First-principles data

Si at the Σ5 (310)[001] symmetric tilt grain boundary in bcc W, substituting for W 2.1 Å from the boundary plane, one solute atom per 0.79 nm²; DFT (r2SCAN) (remark: this method missed its lab check); solute binding energy relative to a substitutional site in bulk W, negative if bound -0.32 eV